Simulation summary

Compound & Space group & System & Theory & Remark & Electron effective mass [m₀] \\
\hline
orthorhombic ZrTi₃N₄Cl₄ & Cmm2 & - & r2SCAN meta-GGA & - & 0.52 \\
trigonal GaAlP₂ & P3m1 & - & DFT-LDA & doubtful & 0.18 \\
CsHgSbSe3 & Cmc21 & +2% biaxial strain in the (100) plane, other dimensions held & DFT-LDA & - & 0.22 \\
Cd2ZnF6 & Immm & - & rev-vdW-DF2 & - & 0.37 \\
hexagonal Y₂ScAlO₆ & P-6m2 & at 3 GPa & DFT (PBEsol) & - & 0.86 \\
trigonal ZrSiC₂ & P3m1 & - & revPBE & doubtful & 0.57 \\
rhombohedral Ag₂TaNbO₆ & R-3 & +2% strain along the [0001] axis, no transverse cell relaxation & DFT (PBEsol) & - & 0.45 \\
orthorhombic ZnSiN₂ & - & +2.25% shear, axes [010] and [001] & DFT (PBE) & - & 0.33 \\
orthorhombic Y₂TaNbO₈ & C222 & uniaxial strain ∥ [001]: +1.2% & DFT (PBE) & doubtful & 0.50 \\
tetragonal Hf₃TiO₈ & P-4m2 & using the Hf₃ZrO₈ cell parameters & r2SCAN+rVV10 & - & 1.40 \\
W4Se5Te3 & P3m1 & -1.5% uniaxial strain along [1-100], other dimensions held & DFT-LDA & doubtful & 0.43 \\
rhombohedral Cs₄HgCdTe₂ & R-3m & +1% biaxial strain parallel to (0001) & DFT (PBE) & - & 0.34 \\
tetragonal CaPbTe₂ & P4/mmm & - & DFT-LDA & - & 0.12 \\
beta-Cu₂HgI₄ & - & +1.2% biaxial strain parallel to (100) & r2SCAN meta-GGA & - & 0.24 \\
LiNbO3-type MgSiO₃ & - & - & r2SCAN+rVV10 & - & 0.43 \\
tetragonal InSc₄N₅ & I4/m & - & DFT (PBEsol) & - & 0.56 \\
tetragonal CsKMnF₄ & I4mm & - & r2SCAN meta-GGA & - & 0.49 \\
LiBiBr₄ & - & two-dimensional structure, biaxial in-plane strain ε = -0.5% & DFT-LDA & - & 0.37 \\
hexagonal CaReH₉ & P6₃/mmc & - & DFT (PBE) & - & 1.58 \\
Sr3SnTi2O9 & P4/mmm & - & DFT (PBEsol) & - & 0.59 \\
triclinic NaH₂As₃O₉ & P-1 & -1% biaxial strain parallel to (001) & r2SCAN+rVV10 & - & 0.51 \\
tetragonal BaCdSbF & P4/nmm & - & r2SCAN meta-GGA & - & 0.20 \\
In3GaO6 & R3 & -2.4% biaxial strain in the (0001) plane & DFT (PBE) & - & 0.17 \\
Ti2N2FBr & Pmm2 & - & r2SCAN meta-GGA & doubtful & 0.52 \\